ωB97X-D3(BJ) run on the reactant complex of the gas-phase reaction HfCl4 + SiF(OH)(OSiH3)2 → Hf(OSiF(OSiH3)2)Cl3 + HCl, singlet; second reactant: a molecular model of a silanol beside a fluoride; surface modeled: silica finished: Hf-Cl distance (bond that the reaction breaks) = 2.37 Å, Hf-Cl Mayer bond order (bond that the reaction breaks) = 1.02, H-O distance (bond that the reaction breaks) = 0.97 Å, H-O Mayer bond order (bond that the reaction breaks) = 0.89, Hf-O distance (bond that the reaction forms) = 2.31 Å, Hf-O Mayer bond order (bond that the reaction forms) = 0.32
HSE06 hybrid DFT run on o-HfO2:Ce (Pca2₁, 12.5% of cations) with the dopants filling successive neighbouring cation planes stacked along [100], 0 GPa, relaxed Hf28Ce4O64 supercell, single domain, 1-axis on the long axis, 3-axis on the polarization vector as defined from cubic fluorite (remark: not checked against measurements) finished: piezoelectric constant d33 = -2.4 pm/V, piezoelectric constant d31 = -3.9 pm/V, piezoelectric constant d32 = -1.9 pm/V, piezoelectric constant d15 = -3.4 pm/V, piezoelectric constant d24 = 5.8 pm/V, piezoelectric constant d33,f of a clamped film (along c) = -4.11 pm/V
ωB97M-V//ωB97X-D3(BJ) run on gas-phase silyl group transfer between GaF3 and SiH4 producing Ga(SiH3)F2 and HF (remark: not checked against measurements) finished: reaction enthalpy at 298 K = 30.2 kJ/mol, Gibbs energy of reaction at 100 °C and 1 bar = 20.3 kJ/mol, Gibbs energy of reaction at 200 °C and 1 bar = 17.8 kJ/mol, Gibbs energy of reaction at 300 °C and 1 bar = 15.1 kJ/mol, Gibbs energy of reaction at 400 °C and 1 bar = 12.4 kJ/mol
LAK on r2SCAN geometries run on a-InGaZnO4 (cooling rate 270 K/ps), O atom (bonded to 3 In; 3.82 Å from the defect) at an O vacancy holding two H (charge 0; as two H on metals; the missing O was bonded to 2 In, 1 Ga and 1 Zn; nearest metals Ga at 1.8 Å, In at 2.2 Å, In at 2.3 Å, Zn at 2.3 Å and In at 3.6 Å) (remark: such values missed their lab check; a learned potential made the glass; the sign means little, as η is near 1) finished: quadrupole coupling C_Q of ¹⁷O = -3.71 MHz
HSE06 hybrid DFT run on hexagonal cadmium sulfide, Zn_Cd, Δμi = 0 for all elements, relative to the elemental phases (remark: not checked against measurements) finished: formation energy with Fermi level in mid gap = -0.38 eV, most stable charge with Fermi level in mid gap = 0.00 e, formation energy with Fermi level at valence band top (charge 0) = -0.38 eV
r2SCAN ΔSCF on r2SCAN+rVV10 geometries run on a-Al2O3 with OH coverage of 7.2 nm⁻², C atom (bonded to 2 C and N) of intact adsorbed aniline, θ = 0.90 nm⁻² (remark: not checked against measurements; one small patch, and a learned potential made the glass; the surface is metastable, as it has a lower form) finished: core-level C 1s binding-energy shift (relative to C bonded to N and 2 C in gaseous aniline) = 0.19 eV, initial-state part of the C 1s shift (relative to C bonded to N and 2 C in gaseous aniline) = 1.11 eV, final-state (screening) part of the C 1s shift (relative to C bonded to N and 2 C in gaseous aniline) = -0.92 eV
r2SCAN meta-GGA run on amorphous Ga-Zn mixed oxide with a molar Ga-to-Zn ratio of 5:1, O atom (bonded to 1 Ga and 3 Zn; 2.79 Å from the defect) at interstitial H (charge -1; as H on metal; nearest metals Zn at 1.7 Å, Ga at 1.7 Å, Zn at 3.1 Å, Ga at 3.2 Å and Zn at 3.2 Å) (remark: not checked against measurements; a learned potential made the glass; usually not the lowest form at this charge; includes a lasting rearrangement of the glass; without the cell's charged background, about 0.2 eV higher per unit of positive charge; with the core hole its sign may differ) finished: initial-state O 1s binding-energy shift (relative to its element's mean in the defect-free film) = -0.53 eV, initial-state O 1s binding-energy shift (relative to the same atom without the defect) = -0.07 eV
ωB97M-V/SMD//B3LYP-D4 run on breaking of the Si-O bond in a cluster model of SiO2, Si(OH)3-OSi(OH)3, on reaction with F⁻ in the aqueous phase, microsolvated by 4 extra waters, 1 mol/L etchant, associative route (remark: this method missed its lab check) finished: Gibbs energy of the reactant complex relative to the separated reactants (25 °C) = -9.6 kJ/mol, Gibbs energy of the first transition state relative to the separated reactants (Si-F forms, 25 °C) = 18.3 kJ/mol, Gibbs energy of the intermediate relative to the separated reactants (adduct, 25 °C) = 2.9 kJ/mol, Gibbs energy of the second transition state relative to the separated reactants (Si-O breaks, 25 °C) = 45.9 kJ/mol, Gibbs energy of the product complex relative to the separated reactants (25 °C) = 18.4 kJ/mol
r2SCAN with semicore states run on In-Ga-Zn oxide (amorphous, 1:4:1 metal atomic ratio), Ga atom (bonded to 4 O at 1.79 to 1.89 Å), defect-free, melt-quenched sample 1 (remark: such values missed their lab check; a learned potential made the glass) finished: quadrupole coupling C_Q of ⁷¹Ga = 17.7 MHz
rev-vdW-DF2//r2SCAN+rVV10 run on amorphous SiO2 with 4.1×10¹⁴ OH/cm², reaction [C4H12NSi]* + Mo(C6H6)2 → [C4H12NSi]Mo(C6H6)* + C6H6 at a full inhibitor layer of bis(dimethylamino)dimethylsilane (bound by SiMe2(NMe2)2 + H* → SiC4H12N* + C2H7N; 2.1 per nm²), supercell area of 1.45 nm² (remark: not checked against measurements; from a constrained structure, not a true saddle; one patch of a glass that a learned potential made; the slab has a lower form) finished: activation barrier (from the adsorbed state) = 1.89 eV
ωB97M-V/SMD//B3LYP-D4 run on TS3 (Si–N hydrolysis assisted by H3PO4, Si nitride model cluster Si(NHSiH3)3-NH2, aqueous phase), 3 further explicit waters, etchant at 1 mol/L, associative path; at this point: Si-O forms finished: Si-N Wiberg bond order (bond to the leaving group) = 0.45, intrinsic atomic orbital charge on the central Si = 1.73 e, intrinsic atomic orbital charge on the leaving N = -0.75 e, Si-O Wiberg bond order (forming bond) = 0.05
r2SCAN + a Boltzmann size-effect model run on Rh2Si [Pnma, orthorhombic], monocrystalline with (010) top facet, current flow in the plane of that facet and normal to [100], zero surface specularity (remark: not checked against measurements; its bulk resistivity comes from a calculation that missed its lab check) finished: square-wire resistivity at 295 K (5 nm wide) = 60.1 μΩ cm, square-wire resistivity at 295 K (10 nm wide) = 50.7 μΩ cm, square-wire resistivity at 295 K (20 nm wide) = 46.3 μΩ cm
PBE0-D3(BJ)//ωB97X-D3(BJ) run on gaseous GaMe3, name: trimethylgallium (TMGa) (remark: not checked against measurements; the ion is at best metastable) finished: adiabatic electron affinity = -0.13 eV, anion vertical detachment energy = 0.63 eV
DFT-LDA run on Mg and Si co-doped wurtzite AlN (8.33% and 8.33% of cation sites, respectively), (0001) thin film under -1% biaxial strain, one quasirandom Al40Mg4Si4N48 supercell (remark: the same calculation in r2SCAN+rVV10 missed its lab check) finished: electromechanical coupling kt² = 6.1 %
RPBE//rev-vdW-DF2 run on reaction cyclo[CH2CHCHCHCHCH]* → C6H6* + H* on Si-terminated C49-TiSi2(021) (axes a < c < b) (remark: not checked against measurements; the surface itself rearranges) finished: reaction energy (each species adsorbed separately) = -0.94 eV
CCSD(T)//ωB97X-D3(BJ) run on electron-impact fragmentation of SiF3(OSiH3) gas into the cation SiF2(OSiH3)⁺ and the atomic anion F⁻ (remark: not checked against measurements) finished: thermochemical threshold energy at 0 K = 11.61 eV
r2SCAN meta-GGA run on an As dangling bond (backed by one As, one Ga and one In) near the interface of Al2O3 on As-terminated In0.5Ga0.5As(001), 1.4 Å into the In0.5Ga0.5As from interface 2, the lower As-terminated (001) face of In0.5Ga0.5As against Al2O3, total charge +1, reaction: As-H + H on an anion → bare As + H2 (remark: one path at one site in one model; the bonds that change differ from those named; not checked against measurements) finished: forward barrier = 0.87 eV
scalar-relativistic MP2 run on two-atom system of uncharged Pd and Sb in free space, head-on impact, CM-frame energies, lowest electronic state obtained (remark: not checked against measurements) finished: distance of closest approach (at 1 eV) = 1.924 Å, distance of closest approach (at 3 eV) = 1.843 Å, distance of closest approach (at 10 eV) = 1.680 Å, distance of closest approach (at 30 eV) = 1.477 Å, distance of closest approach (at 100 eV) = 1.222 Å, distance of closest approach (at 300 eV) = 0.971 Å
HISS run on monoclinic hafnium oxide, As_O, oxygen site having 4 hafnium neighbours, mean distance 2.20 Å, excess of spin-up over spin-down worth 0 μB at charge +3 and 1 μB at charge +2, charge +2 relaxed to a metastable form (remark: it has rearranged away from the named sites; one charge is never the lowest (negative U); such values missed their lab check) finished: relaxation energy (charge +3, from the geometry of charge +2) = 2.15 eV, Huang Rhys factor (charge +3, from the geometry of charge +2) = 51, effective phonon energy (charge +3, along the +3/+2 configuration coordinate) = 39 meV, relaxation energy (charge +2, from the geometry of charge +3) = 1.64 eV, Huang Rhys factor (charge +2, from the geometry of charge +3) = 58, effective phonon energy (charge +2, along the +3/+2 configuration coordinate) = 25 meV
PBE0-D3(BJ)/SMD//B3LYP-D4 run on the aqueous cleavage of the Si-Si bond of Si(SiH3)2(OH)-SiH3 (a cluster model of silicon) by F⁻, no further explicit waters, etchant at 1 mol/L, associative path (remark: this method missed its lab check; the change with temperature is unreliable; with so few waters the separated reactants lie too high, so the etchant seems too reactive) finished: log10 of the Eyring rate per bond in s⁻¹ (80 °C, 1 mol/L of etchant) = 7.8
r2SCAN meta-GGA run on ZnSe (zinc selenide) [F-43m, cubic], Hg_Zn at the (111) intrinsic stacking fault, charge state 0 finished: Bader charge of Hg (on the site nearest the fault plane) = 0.43 e, distance from Hg to its nearest atom (on the site nearest the fault plane) = 2.626 Å, Bader charge of Hg (far from the fault) = 0.42 e, distance from Hg to its nearest atom (far from the fault) = 2.631 Å, relaxation volume (far from the fault) = 11.9 Å³
PBEsol + Landauer transport run on the Σ3 (552)/(112)[1-10] asymmetric tilt grain boundary in bcc W (remark: the same calculation in r2SCAN missed its lab check) finished: specific resistance = 1.44 fΩ m², mean electron reflection probability (incident from the (552) grain) = 56.7 %, mean electron reflection probability (incident from the (112) grain) = 57.1 %, Landauer conductance per area = 0.3946 ×10¹⁵ S/m²
PBE0-D3(BJ)/SMD//B3LYP-D4 with no outer waters run on the aqueous equilibrium [MoO2(OH)2(H2O)] + C7H6O3 ⇌ [MoO2(C7H5O3)(OH)(H2O)] + H2O, ligand, in any protonation state: salicylate (remark: not checked against measurements, and ωB97M-V/SMD's mean absolute error on binding constants is 8.1 log units) finished: log10 of the equilibrium constant at 25 °C = 0.0
harmonic transition-state theory on RPBE//rev-vdW-DF2 run on reaction Al(EtCp)I* → AlI* + (EtCp)* on Al/Ir-terminated IrAl(110) finished: log10 of the forward rate constant in s⁻¹ (200 °C) = 12.1, log10 of the forward rate constant in s⁻¹ (300 °C) = 12.3, log10 of the forward rate constant in s⁻¹ (400 °C) = 12.5, log10 of the backward rate constant in s⁻¹ (300 °C, per site at unit coverages) = 9.5
ωB97M-V//r2SCAN+rVV10 run on otherwise H-terminated Si(001)-(2×1), reaction AsH3(g) → AsH2* + H* (dissociative adsorption) at neighbouring atoms of two dimers in one row (bare Si and bare Si), surface supercell of 2.36 nm² (remark: not checked against measurements) finished: adsorption energy before reaction (negative if bound) = -0.96 eV, reaction energy (from the separated reactants to the product) = -3.07 eV
r2SCAN+rVV10 run on Ti on Mo's site beside O on S's site in free-standing monolayer 2H-MoS2 (remark: such values missed their lab check) finished: transition level above valence band (+1/0) = -0.24 eV, transition level below conduction band (+1/0) = 2.01 eV, transition level relative to the vacuum level (+1/0) = -6.40 eV, transition level above valence band (0/-1) = 0.79 eV, transition level below conduction band (0/-1) = 0.98 eV, transition level relative to the vacuum level (0/-1) = -5.37 eV
r2SCAN-D4//ωB97X-D3(BJ) run on V⁺ production in the gas phase through e⁻ + VBr → V⁺ + Br + 2e⁻ (remark: not checked against measurements; includes a large, rough spin-orbit shift) finished: thermochemical threshold energy at 0 K = 10.72 eV
LAK ΔSCF on r2SCAN geometries run on amorphous In-Zn mixed oxide with a molar In-to-Zn ratio of 1:2, In atom (neighbours O at 2.08, 2.13, 2.14, 2.20 and 2.24 Å; nearest metal Zn at 2.88 Å), defect-free, melt-quenched sample 2 (remark: not checked against measurements; a learned potential made the glass) finished: core-level In 3d binding-energy shift (relative to its element's mean in the defect-free film) = 0.14 eV
HSE06 hybrid DFT run on a Ga vacancy near the interface of Al2O3 on GaN(0001), 3.4 Å into the GaN from interface 1, the Ga face, (0001), of GaN against Al2O3, at a site bonded to 4 N, Fermi level at the VBM of GaN, against α-Ga (remark: one site in one model; not converged with the cell's size; a hybrid's energy for a metal is a doubtful reference; not checked against measurements) finished: formation energy (charge -3) = 12.74 eV
PBE0-D3(BJ)//ωB97X-D3(BJ) run on reaction In(NCO)(g) + e⁻ → In(g) + NCO⁺(g) + 2e⁻ (remark: not checked against measurements) finished: thermochemical threshold energy at 0 K = 15.85 eV
rev-vdW-DF2 run on the reaction Pt(PF3)4* → Pt(PF3)3* + PF3* on Si-terminated PtSi(011) (axes b < a < c) (remark: this method puts whole depositions too far uphill) finished: reaction energy (each species adsorbed separately) = -0.80 eV
optB88-vdW//rev-vdW-DF2 run on reaction CH3C* → CH3* + C* on Si-terminated HfSi(210) (axes b < c < a) (remark: the same calculation in rev-vdW-DF2 missed its lab check) finished: activation barrier from the adsorbed reactant = 1.93 eV